Simulation summary

coherent, periodic (001) multilayer of perovskite-phase SrTiO<sub>3</sub> and CaTiO<sub>3</sub>, 1 and 1 cation planes in turn, stress-free, space group Pmc21; r²SCAN+rVV10 (remark: not checked against measurements); maximum O displacement from the ideal position: 0.38 Å
MoCp(CO)2(NO) adsorbed on Mo(321); RPBE//rev-vdW-DF2 (remark: the same calculation in rev-vdW-DF2 missed its lab check on binding energies); Gibbs adsorption energy within the harmonic approximation at 200 °C and 10 Pa: -1.70 eV; Gibbs adsorption energy within the harmonic approximation at 300 °C and 10 Pa: -1.35 eV; Gibbs adsorption energy within the harmonic approximation at 400 °C and 10 Pa: -1.00 eV
pristine RuAl(110), C atom (in C11H22HfN3; bonded to H and 2 C, and to Ru of the surface; one of 2 alike) of reacted HfCp(NMe2)3 (split into C11H22HfN3 (on Al and Ru) and H (on Ru)), coverage 1.00 × 10¹⁴ cm⁻²; r²SCAN on r²SCAN+rVV10 geometries (remark: other products may be lower); ground-state Bader charge of C: -0.18 e; q<sub>Bader</sub>(C) with the core hole (hole charge included): -1.24 e; ΔN<sub>Bader</sub> of the adsorbate (core-hole state minus ground state, overestimates charge transfer): 0.77
gas-phase silyl group transfer between MoOF<sub>4</sub> and SiH<sub>4</sub> producing MoO(SiH<sub>3</sub>)F<sub>3</sub> and HF; ωB97X-D3(BJ) (ωB97X-V for some structures); singlet TS entropy relative to isolated reactants (T = 298 K, p = 1 bar): -127.9 J/(mol K); zero-point energy of the singlet transition state relative to the separated reactants: -2.2 kJ mol⁻¹
the reaction CHNH2* → CHNH* + H* on Si-terminated PtSi(011) (axes b < a < c); rev-vdW-DF2 (remark: this method missed its lab check); activation energy from the adsorbed reactant: 0.85 eV
gaseous Mo(PhMe)2, 10 Pa in 100 Pa of N2; unimolecular rate theory on r²SCAN-D4//PBE0-D3(BJ) (remark: the same calculation in ωB97M-V missed its lab check on main-group rates); log10 of an upper bound on the total one-step unimolecular decomposition rate in s⁻¹ at 100 °C: -28.7; log10 of an upper bound on the total one-step unimolecular decomposition rate in s⁻¹ at 200 °C: -18.2; log10 of an upper bound on the total one-step unimolecular decomposition rate in s⁻¹ at 300 °C: -11.5; log10 of an upper bound on the total one-step unimolecular decomposition rate in s⁻¹ at 400 °C: -6.8; temperature where the upper bound to the summed rate of one-step unimolecular decomposition pathways equals 0.01 s⁻¹: 545 °C
hydroxylated α-cristobalite SiO<sub>2</sub>(101) (single silanols, 4.9 OH/nm²), band of the Si-O stretch of O bonded to Hf and Si (mixed with the Hf-O stretch of O bonded to Hf and Si; motion of the slab's own bonds; one mode per cell) at the reacting site after the step O-H* + HfCp(NMe2)3 → O-Hf(C5H5)(NMe2)2* + HNMe2, 1.6 nm² surface cell; PBEsol (remark: the product may have lower forms); average length of the bonds undergoing the stretching vibration: 1.612 Å
InN (indium nitride) (P6<sub>3</sub>mc, No. 186), IDB*-type inversion domain boundary on the (10-10) plane, at a hole carrier density n<sub>h</sub> of 2×10^20 cm^-3; r²SCAN (remark: not checked against measurements); planar fault energy: 209 mJ/m²
reaction Ru(EtCp)(dmpd)* → Ru(dmpd)* + (EtCp)* on Ru(0001) precovered with 5.0 H per nm², 1.59 nm² cell, dmpd: 2,4-dimethylpentadienyl; rev-vdW-DF2 (remark: this method missed its lab check on clean surfaces' barriers; the search may have missed a lower arrangement of the layer; DFT didn't follow the whole path; the saddle is mainly another motion than the bond's breaking; the clean surface's value is doubtful); transition-state energy relative to that on the clean surface, both referenced to the gas phase: 0.20 eV
InGaZnO<sub>4</sub> (IGZO) (P2/m, No. 10), S-on-O substitution (SO), cation-ordered structure, O site coordinated by 1 Ga + 3 In, average distance 2.15 Å, total magnetic moment 0 μB for q = +6 and 1 μB for q = +5, metastable configuration for q = +6; DD-r²SCAN (remark: it has rearranged away from the named sites; the same atoms are lower as another defect; one charge is never the lowest (negative U); an unsure charge correction); (6+/5+) thermodynamic transition level above the valence band edge: 1.91 eV; (6+/5+) thermodynamic transition level below the conduction band edge: 2.18 eV
ferroelectric o-phase (Pca21) HfO<sub>2</sub> (001) layer between two grounded Mo-terminated MoN (0001) contacts, ferroelectric thickness 8 cation layers, mismatch strain applied to NiAs-type MoN, abrupt junctions, one domain, P referred to centrosymmetric cubic fluorite, layer 1 next to the electrode that P points away from; r²SCAN+rVV10 (remark: not checked against measurements; the electrode is strained by up to 5.7%); plane-resolved DOS at E = E<sub>F</sub> in cation plane no. 7: 0.0046 per eV per cation; plane-resolved DOS at E = E<sub>F</sub> in cation plane no. 8: 0.11 per eV per cation
amorphous oxide of In and Ga in the atomic ratio 1:1, H atom (neighbours In at 1.87 Å (which has 4 O), In at 1.96 Å (4 O); nearest O at 2.57 and 2.68 Å) at an O vacancy holding one H (charge +1; as H on metal; the missing O was bonded to 3 In; nearest metals In at 2.0 Å, In at 2.1 Å, In at 2.5 Å, Ga at 3.2 Å and In at 3.5 Å); HSE06 on r²SCAN geometries (remark: such values missed their lab check, which had only other elements; a learned potential made the glass); ²H quadrupole coupling constant C_Q: 0.057 MHz; quadrupole asymmetry parameter η: 0.24
Y in place of Zr paired with a vacancy of O at the 180° domain wall on (010) in polar orthorhombic (Pca21) ZrO2, with the tetragonal pattern reversed and the polar layers in register, which is locally Pbca, charge +1, defect at (0, 0, 0) and (0.25, -0.25, 0.25) of the non-polar parent's cell, 3-fold O site, one defect per 54 Å² of wall, wall moving with oxygen crossing the cation plane; HSE06 on r²SCAN+rVV10 geometries (remark: not checked against measurements; the defect's form is only metastable; uncorrected for its images' field, which can attract the wall); energy barrier for the domain wall to step through the defect in the easier direction: 0.980 eV; energy barrier for the domain wall to step through the defect in the harder direction: 1.048 eV; overall migration barrier of the domain wall past the defect in the easier direction: 1.027 eV; ΔE<sub>barrier</sub> for the DW to pass the defect, overall, harder direction: 1.048 eV
Al<sub>2</sub>SiO<sub>5</sub> layer on the (0001) surface of GaN, model's 14 Ga atoms bonded to three N and one O in the GaN in a stack; PBEsol on HSE06 geometries (remark: atoms' shifts narrowly missed their lab check; one small model of the interface); mean initial-state Ga 2p BE shift vs. the mean line inside the GaN: -0.05 eV; lowest initial-state Ga 2p BE shift with respect to the average line position in the GaN interior: -0.44 eV; highest initial-state Ga 2p core-level shift with respect to the mean in the GaN interior: 0.24 eV
interstitial O<sub>2</sub> in amorphous InGaZnO_x (In:Ga:Zn = 4:2:3), relative to O<sub>2</sub> in the gas phase, Fermi level at the CBM, averaged over positions next to voids; HSE06 (relaxed in HSE06) (remark: a learned potential made the glass; not checked against measurements, and a related check on crystals missed; without dispersion); formation energy at charge -1: 0.56 eV; formation energy at charge -2: 0.24 eV; formation energy at charge 0: 1.34 eV
gas-phase reaction MnF2 → MnF + F; a collision-limit estimate on CCSD(T)//PBE0-D3(BJ) (remark: not checked against measurements); log10(k∞,max/s⁻¹) at 200 °C: -42.6; log10(k∞,max/s⁻¹) at 300 °C: -32.3; log10(k∞,max/s⁻¹) at 400 °C: -25.0
Cu atom inserted into amorphous Hf<sub>2</sub>Si<sub>2</sub>O<sub>5</sub>N<sub>2</sub>, q = +1, ensemble mean over amorphous models, lowest-energy site in each; r²SCAN (remark: this method missed its lab check; a learned potential made the glass); separation of the copper atom from its closest neighbor: 1.90 Å
reactant complex of the gas-phase abstraction Rh(acac)(cod) + H → Rh(CH3C(O)CHC(CH2)O)(cod) + H2, doublet; acac: acetylacetonate, cod: 1,5-cyclooctadiene; PW6B95-D3(BJ)//ωB97X-D3(BJ) (remark: not checked against measurements); enthalpy change from the free reactants at 298 K: -93.1 kJ mol⁻¹
antiparallel bilayer PtS<sub>2</sub> sliding from AbC AcB to AbC BaC stacking, ε<sub>xx</sub> = ε<sub>yy</sub> = +2%, atomic planes listed from the bottom, A/B/C for anions and a/b/c for cations; r²SCAN+rVV10 (remark: not checked against measurements); shear domain wall energy (Frenkel-Kontorova model): 0.975 eV/nm; tensile domain wall energy (Frenkel-Kontorova model): 1.566 eV/nm; FK-model width of a tensile domain boundary: 5.22 nm
ruthenium substituted on the Cu sublattice at the symmetric (101)[010] tilt grain boundary in θ-CuAl<sub>2</sub>, boundary loaded with 4.34 solute atoms per nm²; r²SCAN + Landauer transport (remark: this method missed its lab check on pure metals' clean boundaries; a lower structure of the clean boundary exists; may not be converged); RA_doped − RA_clean: 0.794 fΩ m²; Sharvin-corrected specific resistance: 1.46 fΩ m²; average probability of electron reflection: 58.8 %; area-normalised Landauer conductance, G/A: 0.4023 ×10¹⁵ S/m²
TiI<sub>2</sub>* + H* → TiI* + HI* on TiN(100) (N/Ti termination); rev-vdW-DF2 (remark: the saddle is mainly another motion than the bond's breaking); TS Ti···I distance (bond cleavage): 4.37 Å; I-H bond length in the transition state (forming bond): 1.66 Å; TS imaginary mode frequency with a frozen slab (absolute value): 361 cm⁻¹; net Bader charge of the adsorbate at the transition state: 0.30 e; zero-point energy correction to the forward activation energy: -0.02 eV
TaN(10-11) surface reaction CH<sub>3</sub>CHCH* → CH<sub>3</sub>CCH* + H* (ε phase, N-terminated slab); rev-vdW-DF2; TS C···H distance (bond cleavage): 1.70 Å; TS imaginary mode frequency with a frozen slab (absolute value): 554 cm⁻¹; net Bader charge of the adsorbate at the transition state: -1.25 e; zero-point energy correction to the forward activation energy: -0.10 eV
wurtzite zinc oxide (P6<sub>3</sub>mc, No. 186), Si-on-Zn substitution (SiZn), defects of charge +2 at 1 × 10²⁰ cm⁻³, no scattering by free electrons or holes; HSE06 (partly with r²SCAN force constants) + T-matrix and Boltzmann transport (remark: the same calculation in r2SCAN missed its lab check on dopants that give free carriers; the defect's scattering is probably a little low; the longest shear waves are probably too slow); average inverse relaxation time for phonon-defect scattering at 0.5 THz (force-constant change ΔK only): 0.014 ns⁻¹; average inverse relaxation time for phonon-defect scattering at 1 THz (force-constant change ΔK only): 0.24 ns⁻¹
a-InGaZnO (In:Ga:Zn = 2:1:1), O atom (neighbours Ga at 1.85 Å (which has 4 O), Ga at 1.86 Å (4 O), Zn at 1.99 Å (4 O); 2.59 Å from the defect) at an O vacancy (charge +1; the missing O was bonded to 2 In and 2 Zn; nearest metals Zn at 1.9 Å, Zn at 2.0 Å, In at 2.4 Å, In at 2.5 Å and Ga at 3.3 Å); HSE06 on r²SCAN geometries (remark: a learned potential made the glass; it may ionize in a larger cell; this form is never the stable one in HSE06); s-orbital spin population in the atom's PAW sphere: 0.004 electrons; p-projected spin density integrated over the atomic PAW sphere: 0.020 electrons
amorphous oxide of In and Ga in the atomic ratio 1:5, O atom (neighbours Ga at 1.87 Å (which has 5 O), Ga at 1.88 Å (4 O), Ga at 1.96 Å (4 O); 2.87 Å from the defect) at an O vacancy (charge +2; the missing O was bonded to 2 In and 2 Ga; nearest metals Ga at 2.0 Å, In at 2.4 Å, In at 3.0 Å, Ga at 3.1 Å and In at 3.3 Å); LAK on r²SCAN geometries (remark: such values missed their lab check; a learned potential made the glass; includes a lasting rearrangement of the glass); ¹⁷O QCC (C_Q): 5.42 MHz; quadrupole asymmetry parameter η: 0.65
Si<sub>2</sub>ON<sub>2</sub> (disilicon dinitride oxide) (Cmc2<sub>1</sub>, No. 36), Pt-on-Si substitution (PtSi); HSE06; Pt–N nearest-neighbour bond length for charge -2: 1.98 Å; displacement of Pt from the lattice site in charge state -2: 0.59 Å; Pt–N nearest-neighbour bond length for charge -3: 2.02 Å; displacement of Pt from the lattice site in charge state -3: 0.72 Å; Pt–O nearest-neighbour bond length for charge -4: 2.04 Å; displacement of Pt from the lattice site in charge state -4: 0.82 Å
BaCu<sub>2</sub>Ga (R-3m, No. 166), r2SCAN-relaxed structure; PBEsol + Boltzmann transport with a constant mean free path (remark: not checked against measurements); transverse orbital magnetoresistance Δρ/ρ at Bλ = 100 T nm (averaged over three axes): 1.9 %; transverse orbital magnetoresistance Δρ/ρ at Bλ = 1000 T nm (averaged over three axes): 38 %; orbital magnetoresistance with field parallel to current (average of three axes, B times mean free path = 100 T nm): 0.72 %; orbital magnetoresistance with field parallel to current (average of three axes, B times mean free path = 1000 T nm): 13 %
Au<sub>3</sub>K<sub>2</sub> (Immm, No. 71), r²SCAN geometry, a < b < c setting; r²SCAN+SOC; Sharvin conductance per unit area through the (001) plane: 0.123 ×10¹⁵ S/m²; Sharvin conductance per unit area through the (100) plane: 0.282 ×10¹⁵ S/m²; Sharvin conductance per unit area through the (010) plane: 0.301 ×10¹⁵ S/m²; Sharvin conductance per unit area through the (110) plane: 0.333 ×10¹⁵ S/m²; Sharvin conductance per unit area through the (101) plane: 0.271 ×10¹⁵ S/m²; Sharvin conductance per unit area through the (011) plane: 0.280 ×10¹⁵ S/m²
Cu (copper) (Fm-3m, No. 225), atomic hydrogen adsorbed on the (111) surface, surface: unreconstructed (557), step type: A, terrace width: 12.4 Å, step length per H: 7.6 Å, site: fcc hollow at step, coordination: 1 Cu (edge) + 2 Cu (terrace); PBEsol; z − z(unrelaxed step edge): 0.93 Å; lateral distance from the unrelaxed step edge (positive towards the lower terrace): -1.49 Å; minimum H-Cu distance: 1.72 Å
amorphous Ta2O5 with 4.7 OH per nm², reaction OH* + AcOH → OAc* + H2O (AcOH = acetic acid), 1.27 nm² cell, gas at 10 Pa; transition-state theory on rev-vdW-DF2//r²SCAN+rVV10 (remark: this method missed its lab check on sticking probabilities; an approximate top, which may be no true saddle; an upper limit; one patch of a glass that a learned potential made; the slab has a lower form; with estimated vibrations); log10 of the net rate per site in s⁻¹ at 150 °C, ignoring competing reactions: 3.8; log10 of the net rate per site in s⁻¹ at 250 °C, ignoring competing reactions: 4.5; log10 of the net rate per site in s⁻¹ at 350 °C, ignoring competing reactions: 4.4; log10 of the net rate per site in s⁻¹ at 450 °C, ignoring competing reactions: 4.3
elementary step Zn(C<sub>2</sub>H<sub>5</sub>)(hfac)* → hfac* + Zn(C<sub>2</sub>H<sub>5</sub>)* over Ir(111), hfac: hexafluoroacetylacetonate; r²SCAN+rVV10//rev-vdW-DF2 (remark: this method puts whole depositions too far uphill); ΔE of reaction with adsorbates at infinite separation: 0.42 eV
amorphous Al2O3 with 7.2 OH per nm², carrying the product of MoF6 → MoF5* + F* (with one of the surface's O pulled off it and onto the Mo in the product's settled form, so that the unit has no bond to the surface), reaction MoOF5* + H2 → MoHF5(OH)*, surface cell area 1.11 nm²; r²SCAN+rVV10 (remark: one patch of a glass that a learned potential made; the precursor's own reaction is doubtful; the slab has a lower form); d<sub>TS</sub>(H–O) of the bond formed in the reaction: 1.24 Å; d<sub>TS</sub>(Mo–H) of the bond formed in the reaction: 1.84 Å; interatomic H–H distance at the TS for a bond that breaks: 1.03 Å; lower bound for the imaginary normal-mode frequency of the first-order saddle point: 1559 cm⁻¹